Computed values

Calculations on a pair made of a scandium dopant on a gallium site and a vacancy on the nitrogen sublattice in GaN (net spin 1 μB at charge 0 and 2 μB at charge -1) with HSE (remark: the spin is unsure; such energies were too low in their lab check) yield a vertical photoionization energy (electron release from charge -1) of 0.73 eV and a vertical emission energy if radiative (hole capture at charge -1) of 2.48 eV.
With r²SCAN, we obtain for an interstitial molybdenum atom in m-HfO₂ (net spin 1 μB at charge +5 and 2 μB at charge +4) (remark: the spin is unsure; an unsure charge correction; the host also self-traps holes; such energies were too low in their lab check) a vertical photoionization energy (hole release from charge +5) of 1.60 eV.
With HSE, we obtain for substitutional nitrogen in Si (net spin 1 μB at charge 0 and 0 μB at charge -1) (remark: such energies were too low in their lab check) a vertical photoionization energy (electron release from charge -1) of 0.49 eV, a vertical emission energy if radiative (hole capture at charge -1) of 0.65 eV and a vertical photoionization energy (hole release from charge 0) of 1.11 eV.
With r²SCAN, we obtain for interstitial B in 4H-SiC (P63mc) (net spin 0 μB at charge +3 and 1 μB at charge +2, in a metastable form at charge +2) (remark: such energies were too low in their lab check) a vertical photoionization energy (electron release from charge +2) of 2.53 eV and a vertical emission energy if radiative (hole capture at charge +2) of 0.07 eV.